## P213 PtAl(100) on Pmc21 AlGaN2(010) [wurtzite (10-10)]
r²SCAN+rVV10 results
remark: this method failed a lab check: work of separation
work of separation: 2.24 J m⁻²

## Ca(111)/TaN-ended Ta₂N(11−21) (ε-Fe2N type) stack
r²SCAN+rVV10 results
work of separation: 2.07 J m⁻²
min(W_sep, 2γ_metal): 1.12 J m⁻²
angle of contact: 0 degrees
equilibrium interfacial distance d0: 2.57 angstrom

## Mo(110)/N-ended TaN(10−12) (tungsten carbide structure) stack
r²SCAN+rVV10 results
work of separation: 3.71 J m⁻²
min(W_sep, 2γ_metal): 3.71 J m⁻²
angle of contact: 84.2 degrees
equilibrium interfacial distance d0: 1.37 angstrom

## Pnma LaLuO3(100) on F-43m ZnSe(110)
r²SCAN+rVV10 results
work of separation: 1.20 J m⁻²
shortest interfacial contact distance: 1.93 angstrom
interface dipole barrier: -0.997 eV

## Pm-3m CuAu3(100) on Fm-3m CaS(100)
r²SCAN+rVV10 results
remark: this method failed a lab check: work of separation
work of separation: 0.966 J m⁻²

## rhombohedral KBrO₃(11-20)/orthorhombic K₂PtS₂(011) junction
r²SCAN+rVV10 results
work of separation: 0.315 J m⁻²
shortest interfacial contact distance: 2.63 angstrom
interface dipole barrier: -0.168 eV

## orthorhombic CaSO₄(100)/hexagonal In₂Se₃(10-10) junction
r²SCAN+rVV10 results
work of separation: 0.307 J m⁻²
shortest interfacial contact distance: 2.29 angstrom
interface dipole barrier: -0.633 eV

## body-centered tetragonal In(101)/perovskite CaSnO₃(010) junction
r²SCAN+rVV10 results
remark: this method failed a lab check: work of separation
work of separation: 1.16 J m⁻²

## hexagonal BeO(0001)A/SnSe(100) (Pnma) junction
r²SCAN+rVV10 results
work of separation: 0.535 J m⁻²
shortest interfacial contact distance: 2.18 angstrom
interface dipole barrier: -1.07 eV

## trigonal La₂O₃(0001)/trigonal Ac₂O₃(0001) junction, fit 2
r²SCAN+rVV10 results
work of separation: 2.12 J m⁻²
shortest interfacial contact distance: 2.39 angstrom
interface dipole barrier: 0.000234 eV

## orthorhombic InBr(010)/rhombohedral Bi₂Te₃(0001) junction
r²SCAN+rVV10 results
work of separation: 0.268 J m⁻²
shortest interfacial contact distance: 3.44 angstrom
interface dipole barrier: -0.0907 eV

## I-42d ZnGeP2(100) on P-1 HfZrO4(001) [baddeleyite (001)]
r²SCAN+rVV10 results
work of separation: 1.28 J m⁻²
shortest interfacial contact distance: 1.87 angstrom
interface dipole barrier: 0.147 eV

## cubic LaS(100)/α2-Ti₃Al(0001) junction
r²SCAN+rVV10 results
work of separation: 1.85 J m⁻²
shortest interfacial contact distance: 2.53 angstrom
interfacial contact potential: -2.38 eV

## Pm-3m HfRu(100) on Pm-3m BaSnO3(100), fit 2
r²SCAN+rVV10 results
remark: this method failed a lab check: work of separation
work of separation: 4.15 J m⁻²

## Re(0001)/Y₂SiO₅(001) (X2 oxyorthosilicate type) stack
r²SCAN+rVV10 results
remark: this method failed a lab check: a work of adhesion's change between two substrates
work of separation: 1.26 J m⁻²
min(W_sep, 2γ_metal): 1.26 J m⁻²
angle of contact: 127 degrees

## cubic LiBr(100)/trigonal AgScSe₂(10-14) junction, fit 2
r²SCAN+rVV10 results
work of separation: 0.472 J m⁻²
shortest interfacial contact distance: 2.46 angstrom
interface dipole barrier: -0.350 eV